the reaction Al(CH3)3* + RuCl4* → Al(CH3)3Cl* + RuCl3* on Al-terminated RuAl(100) by harmonic transition-state theory on RPBE//rev-vdW-DF2 (remark: close to its periodic image, so may depend on the cell's size; further bonds break past the saddle) => log10 of the forward rate constant in s⁻¹ (200 °C, per site at unit coverages) 1.5, log10 of the forward rate constant in s⁻¹ (300 °C, per site at unit coverages) 3.4, log10 of the forward rate constant in s⁻¹ (400 °C, per site at unit coverages) 4.7
ethylenediamine-mediated hydrolysis of the Si–O linkage in the SiO2 model compound Si(OSiH3)(OH)2-OSiH3 under aqueous conditions, associative pathway, 3 additional explicit waters, etchant concentration 1 mol/L by ωB97M-V/C-PCM//B3LYP-D4 (remark: this method missed its lab check) => Gibbs energy of the reactant complex relative to the separated reactants (25 °C) 4.2 kJ/mol, Gibbs energy of the first transition state relative to the separated reactants (Si-O forms and 2 H transfers, 25 °C) 44.6 kJ/mol, Gibbs energy of the intermediate relative to the separated reactants (adduct, 25 °C) 21.5 kJ/mol, Gibbs energy of the second transition state relative to the separated reactants (Si-O breaks, 25 °C) 54.0 kJ/mol, Gibbs energy of the product complex relative to the separated reactants (25 °C) 9.2 kJ/mol